Simulation summary

[PBE] WMoB4 (P-6m2) (remark: doubtful: it includes the strain energy of another functional's geometry): energy relative to the P-3m1 ordering with 14% unlike pairs = 1.441 meV atom⁻¹